DFT results

formula & symmetry & system & functional & remark & result \\
\hline
Nb3Mo5 & Im-3m, #229 & neutral Mo vacancy (V_Mo) (next to 2 Mo and 6 Nb), 32-atom cell, Nb-rich & PBEsol & doubtful & defect formation enthalpy ΔH_f 3.13 eV \\
Au3AgCu2 & P4/mmm, #123 & - & PET-OMat-S (machine-learned potential) & - & bulk modulus K 126 GPa \\
(11-20)-oriented PdAs2O6 surface & P-31m, #162 & 7.3 Å film & PBEsol & - & IP 6.53 eV \\
Hf2Cu2GeSiBi2 & P-4m2, #115 & - & PBEsol & - & volume 18.8 Å3/atom \\
Ti4AuSbN2 & P-6m2, #187 & Pb substitutional on Sb (Pb_Sb), 1 in 4 & HISS & - & DOS within ~0.4 eV of E_F 0.504 states/eV per atom \\
MnHfF6 & R-3, #148 & - & HSE06 & doubtful & volume 17.5 Å3/atom \\
KMnSbI6 & P312 & neutral K interstitial, 27-atom cell & r2SCAN & doubtful: the moment doesn't fit the electron count, so bands are partly filled on this k-mesh & total spin moment per cell 14.36 μB; largest atomic spin magnetic moment 4.420 μB \\
Cs2PbBrI3 & Immm, #71 & - & r2SCAN & - & orientationally averaged effective hole mass (harmonic average) 0.315 m_e \\
MoPt3Pd3 & P63/m, #176 & - & PET-OMAD-S (machine-learned potential) & without LO-TO splitting & highest optical phonon frequency at Γ 224 cm^-1 \\
Rh5Pt2 & I4/mmm & - & SOGGA & - & DOS within ~0.4 eV of E_F 1.460 states/eV per atom \\
WNi3Zn2 & P4/mmm & (110) surface, 7.5 Å film & PBEsol & - & theoretical bandgap 0.00 eV \\
TiMnIrGe & F-43m & (110) surface, 8.4 Å film & PBEsol+DMFT & - & highest long-lived on-site d-electron moment in the paramagnetic (PM) phase 2.931 μB; maximum instantaneous local moment of a d shell 3.222 μB \\
TaPt2S3Se3 & Cm, #8 & atomically thin sheet, 2 layers & r2SCAN & doubtful & work function 4.66 eV \\
PtPd12Bi3 & P4/mmm & neutral Pd vacancy (site 3 of 5), 32-atom cell, from the pure elements & MS0 & doubtful: it includes the strain energy of another functional's geometry & defect formation enthalpy ΔH_f 0.61 eV \\
(1 1 0)-oriented Ta2VFe surface & P4/mmm, #123 & 8.7 Å film & r2SCAN & doubtful & work function 4.60 eV \\
(10-11)-oriented Ca4Ag2Ga surface & R-3m, #166 & 4.4 Å film & HSE06 & - & DOS within ~0.2 eV of E_F 0.718 states/eV per atom \\
PdAl & P213 & - & MS0 & - & DOS within ~0.4 eV of E_F 0.260 states/eV per atom \\
PdFeCl4 & I-4, #82 & - & PBEsol+SOC & - & theoretical energy gap between occupied and unoccupied states 0.000 eV \\
Hf5Nb3In4 & Cm, #8 & - & OFR2 & doubtful: it includes the strain energy of another functional's geometry & Nb2In–Hf2In mixing energy (Cmcm endmembers as reference) 9.138 meV per atom \\
NbMoO5 & P4/nmm, #129 & F substitutional on O (F_O) (next to 1 Nb), 1 in 20 & r²SCAN+D3(BJ)-ATM+SOC & - & DOS within ~0.4 eV of E_F 0.351 states/eV per atom \\
(11-20)-oriented Ga2BP3 surface & P3m1, #156 & 5.4 Å film & PBEsol & - & theoretical bandgap 0.00 eV \\
Sc3Ru2Al & P4/mmm, #123 & - & PBEsol & - & volume 17.0 Å3/atom \\
NbSe2 & Cm & Sb substituting for Se (site 2 of 2), 1 in 24 & HSE06+D3(BJ) & doubtful: the cells may differ in a second way, such as a distortion that only some of them made, so their differences needn't come from the stated change & DOS within ~0.4 eV of E_F 0.400 states/eV per atom \\
(11-20)-oriented Cd2ZnS2Te surface & P3m1, #156 & 10.4 Å film & vdW-DF2 & - & theoretical lowest direct bandgap 0.852 eV \\
(0001)-oriented Pd3NiSb8 surface & R-3, #148 & 11.1 Å film & r2SCAN & - & surface energy σ 0.88 J/m^2 \\
NbVI6 & P-31m & neutral H interstitial, 24-atom cell, from the pure elements & LDA & - & defect formation enthalpy ΔH_f 1.53 eV \\
(0 1 0)-oriented HgZn4S3Se2 surface & Imm2, #44 & 7.9 Å film & PBEsol & - & IP 5.68 eV \\
V3Ni4Si4 & Immm, #71 & Ga substitutional on Si (Ga_Si) (8-fold site), 1 in 12 & HSE06 & - & DOS within ~0.4 eV of E_F 0.296 states/eV per atom; spin polarization near E_F 5.39 %; total spin moment per cell 15.83 μB; largest atomic spin magnetic moment 2.062 μB \\
In5P2AsSb2 & I-4m2 & Pb substituting for In (next to 2 P and 2 Sb), 1 in 25 & SOGGA11 & doubtful: the k-mesh, or the interpolation on it, may be too coarse & energy of substitution 0.95 eV \\
In3GaTe4 & R-3m & (11-20) surface, 8.6 Å film & HSE06 & - & work function 4.62 eV \\
fluorite-type AuIn2 & - & Ti substitutional on In (Ti_In), 12.5% Ti & r2SCAN & - & unit cell dimension a 6.512 Å; mean dopant–neighbour distance over the 4 closest atoms 2.713 Å; relative change in volume per atom -2.564 % \\
(1 1 0)-oriented V5Mo3 surface & P4/mmm, #123 & 8.5 Å film & HISS & doubtful: it includes the strain energy of another functional's geometry & surface energy σ 2.92 J/m^2 \\